First-principles data

formula & space group & case & functional & remark & result \\
\hline
yttrium ruthenium germanide YRu$_2$Ge$_2$ & I4/mmm & relaxed using the r2SCAN functional & r²SCAN + Boltzmann transport with a constant mean free path & this method missed its lab check & apparent carrier density from the size of the mean Hall coefficient at 295 K 3.16 ×10²² cm⁻³; Hall mobility at 295 K per nm of mean free path 1.30 cm²/(V s) \\
α-cristobalite SiO$_2$(101) with a single-silanol density of 4.9 nm⁻² & - & band of the skeletal bend at C bonded to three C and N (mixed with the C-C stretch of CH3 bonded to C; rock of CH3 bonded to C; the highest in wavenumber of 3 such; 5 modes per cell) at the reacting site after the step O-H* + Mo(NtBu)2(NMe2)2 → O-Mo(NtBu)2(NMe2)* + HNMe2, 1.6 nm² per periodic cell & rev-vdW-DF2 & not checked against measurements; the product may have lower forms & infrared intensity (per cell, field normal to the surface) 14 km/mol \\
single W atom on freestanding 1H-WSe$_2$ monolayer with two adjacent Se vacancies in the top Se layer & - & at the transition state for crossing the sheet & r²SCAN+rVV10 & - & deformation energy of the sheet 4.19 eV \\
copper & Fm$\bar{3}$m & adsorbed atomic N on the (111) surface, N adsorbed at the close-packed B step (triangular microfacet) of unreconstructed stepped (332) with 11.7 Å wide terraces, coordinated to 1 edge, 1 terrace and 2 step-base Cu, one adsorbate every 7.6 Å along the step & RPBE on rescaled PBEsol geometries & not checked against measurements & energy relative to its best terrace site -0.08 eV \\
bare W(110) & - & isopropoxodimethylaluminium adsorbed on a full inhibitor layer of (dimethylamino)trimethylsilane (bound by SiMe3(NMe2) → SiC5H14N* + ½ H2; 2.0 per nm²), less one molecule per cell,, 1.48 nm² cell & optB88-vdW//r²SCAN+rVV10 & not checked against measurements & molecular adsorption energy (negative if bound) -2.66 eV \\
CH$_2$* → CH* + H* step on the Si-terminated RhSi(011) slab (MnP prototype, axes b < a < c) & - & - & RPBE//rev-vdW-DF2 & - & activation barrier from the adsorbed reactant 1.43 eV \\
the gas-phase protolysis IrF6 + N2H4 → Ir(NH2NH)F5 + HF & - & - & PBE0-D3(BJ)//ωB97X-D3(BJ) & the same calculation in ωB97M-V missed its lab check on activation energies; strong spin-orbit coupling is left out & activation enthalpy at 298 K (from separated reactants, quartet path) -37.4 kJ/mol \\
Ru impurity at the Σ5 (210)[001] symmetric tilt grain boundary in face-centered cubic Rh & - & area per solute atom of 0.81 nm² & r2SCAN meta-GGA & only its sign was checked against measurements; the host has moments that may be an artifact & Rice-Wang change in the work of separation per solute atom (negative if embrittling) (solute at its most stable site on either fracture surface) 0.02 eV; change in the work of separation per area (solute at its most stable site on either fracture surface) 0.00 J/m² \\
•Si≡O3 defect near the interface of SiO$_2$ on Si-strained Si$_{0.75}$Ge$_{0.25}$(001) & - & 3.6 Å into the amorphous SiO2 from interface 2, total charge 0, reaction: Si-H + HCl → Si-Cl + H2 & r²SCAN + harmonic transition-state theory & one path at one site in one model; only H's modes are counted; no tunnelling; not checked against measurements & kinetic isotope effect on the forward rate, hydrogen over deuterium (at 125 °C) 2.3; kinetic isotope effect on the forward rate, hydrogen over deuterium (at 400 °C) 1.9; kinetic isotope effect on the reverse rate, hydrogen over deuterium (at 125 °C) 2.1; kinetic isotope effect on the reverse rate, hydrogen over deuterium (at 400 °C) 2.1 \\
gas-phase reaction SiMe3(nPr) → SiHMe3 + propene & - & - & transition-state theory on r²SCAN-D4//PBE0-D3(BJ) & not checked against measurements & log10 of the high-pressure rate constant in s⁻¹ (200 °C) -24.6; log10 of the high-pressure rate constant in s⁻¹ (300 °C) -18.0; log10 of the high-pressure rate constant in s⁻¹ (400 °C) -13.3 \\
deposition of solid Mo from gaseous MoCl$_4$ and CH$_3$OH by MoCl$_4$ + 2 CH$_3$OH → Mo + 2 HCHO + 4 HCl, with all other species gaseous & - & - & optB88-vdW//rev-vdW-DF2 & this method missed its lab check, putting depositions too far uphill & electronic reaction energy 3.02 eV; reaction free energy with each gas at 1 bar (200 °C) 0.74 eV; reaction free energy with each gas at 1 bar (300 °C) 0.37 eV; reaction free energy with each gas at 1 bar (400 °C) 0.00 eV \\
the gas-phase reaction Hf(OMe)4 + H2O → Hf(OH)(OMe)3 + MeOH & - & - & transition-state theory on PBE0-D3(BJ) & not checked against measurements; the saddle lies below the separated products; the reactants first form a complex; the barrier from the reactants' complex may be much higher & log10 of the rate per molecule in s⁻¹ under 100 Pa of the co-reactant (200 °C) 4.0; log10 of the rate per molecule in s⁻¹ under 100 Pa of the co-reactant (300 °C) 3.9; log10 of the rate per molecule in s⁻¹ under 100 Pa of the co-reactant (400 °C) 3.9 \\
bare Ru(0001) slab & - & reaction Ti(NMe2)4 → C8H23N4Ti* + H* (by C-H scission; Ti(NMe2)4 = tetrakis(dimethylamido)titanium) at a full inhibitor layer of acetic acid (bound by AcOH → C2H3O2* + ½ H2; 7.6 per nm²), less one molecule per cell,, 1.57 nm² supercell, gas pressure 10 Pa & transition-state theory on optB88-vdW//r²SCAN+rVV10 & not checked against measurements; a product has no bond to the surface, and might desorb; assumes that the H is carried off; with estimated vibrations & log10 of the net rate per site in s⁻¹, ignoring competing reactions (150 °C) -13.0; log10 of the net rate per site in s⁻¹, ignoring competing reactions (250 °C) -11.8; log10 of the net rate per site in s⁻¹, ignoring competing reactions (350 °C) -11.0 \\
polar o-phase (Pca21) ZrO$_2$ (101) film with 8 layers of metal ions and vacuum on both sides & - & c as the polar axis, biaxial strain of +1.5%, no adsorbates & r²SCAN on r²SCAN+rVV10 geometries & not checked against measurements; includes the effect of the field from its faces' net charge; it may have no barrier to the lower form; only metastable & excess energy per surface area (mean of both faces, relative to the equally strained crystal) 1.841 J/m²; energy relative to the bulk monoclinic (P21/c) phase without strain 610.1 meV per cation \\
tetragonal (P42/nmc) ZrO2 with Y on 12.5% of the cation sites and compensating vacancies on 3.12% of the O sites & - & stress-free, one quasi-random Zr28Y4O62 cell & DFT (PBEsol) & the same calculation in r2SCAN+rVV10 missed its lab check & mean static permittivity (at fixed strain) 38.8; lowest principal static permittivity (at fixed strain) 29.5; middle principal static permittivity (at fixed strain) 38.7; highest principal static permittivity (at fixed strain) 48.2 \\
amorphous In-Ga-Zn oxide (In:Ga:Zn = 3:1:2) & - & hydroxyl's O at an O vacancy holding two H (charge +2) & r²SCAN ΔSCF & a learned potential made the glass; some sites include a lasting rearrangement of the glass & scatter (1σ) of the core-level O 1s binding-energy shift (over 5 sites) 0.38 eV \\